Calculated properties

At the PBEsol level, Fe4MnPd2Pt [Pmmm] (superlattice with 2/2 periodicity) shows a spin polarization ratio near the Fermi energy of -20.63 % and a highest spin moment of any atom of 2.889 μB.
According to AM05, ordered In0.5Ga0.5Sb [P3m1] (superlattice with 3/3 periodicity) (remark: doubtful: it includes the strain energy of another functional's geometry) has a formation energy of -0.10 eV atom⁻¹.
At the PET-OMat-S (machine-learned potential) level, NiRuSi4 [P4/mmm] (superlattice with 1/1 periodicity) shows a formation energy of -0.35 eV atom⁻¹.
At the PBE level, Cu2InSb [Pmn2_1] shows a mean atomic volume of 19.0 Å3/atom.
According to r²SCAN, BaLi4NaSi2 [Pmm2] (superlattice with 1/1 periodicity) (remark: doubtful) has a DOS near E_F (about ±0.4 eV) of 0.408 states/eV per atom.
At the MACE-MPA-0 (machine-learned potential) level, Al2As6GaIn3 [P-4m2] shows an incompressibility of 61 GPa.
At the PBEsol level, AlGaLa2O6 [P4/mmm] (superlattice with 2/2 periodicity) shows a mean atomic volume of 11.1 Å3/atom.
At the RPBE level, Fe2SeTe [P-6m2] shows a net spin moment of 1.15 Bohr magnetons per atom.
At the PET-OMat-S (machine-learned potential) level, ordered Sn0.5Ge0.5Te [R3m] (superlattice with 1/1 periodicity) shows a mean atomic volume of 30.7 Å3/atom.
According to HSE06, AlBi2O6Ru [R3] (superlattice with 1/1 periodicity) has a theoretical bandgap energy of 0.00 eV.
According to PBE, MoWGe2Si2 [P4mm] (2 + 2 superlattice) (remark: doubtful: the k-mesh, or the interpolation on it, may be too coarse) has a DOS near E_F (about ±0.4 eV) of 0.191 states/eV per atom.
According to SevenNet-0 (machine-learned potential), Sc2In [P63/mmc] has a formation energy of -0.42 eV atom⁻¹.
According to LAK, CoCuPt [Imm2] has a spin polarization ratio near the Fermi energy of -57.15 % and a highest spin moment of any atom of 2.178 μB.
According to r2SCAN+D3(BJ), a sheet of CdCl2 (two layers, parallel, Cl over Cd) has an ionization potential (IP) of 8.35 eV.
According to PBEsol, CdPb3Se4 [R-3m] has an electron band mass of 0.12 m_e.
According to LDA, BrCd2ClH2O2 [P3m1] (superlattice with 3/3 periodicity) has an electron band mass of 0.26 m_e.